1. V7W2Mo2 in C2/m: HSE03 near-Fermi-level density of states (DOS, window half-width ≈ 0.4 eV) 0.964 states/eV per atom
2. AuCu5 in Cmmm, neutral Cu vacancy defect (site 2 of 3), 36-atom supercell: r2SCAN+SOC near-Fermi-level density of states (DOS, window half-width ≈ 0.4 eV) 0.286 states/eV per atom
3. Pd3S4 in Fd-3m, neutral antisite S on the Pd sublattice (6-fold site), S-rich environment, 56 atoms per supercell: r2SCAN energy of formation 1.77 eV
4. MnVP2O8F2 in P-1, neutral P vacancy defect, 28-atom supercell: PBEsol+DMFT largest long-lived d-shell local moment in the paramagnetic state 2.119 μ_B, largest equal-time local magnetic moment of any d shell 2.527 μ_B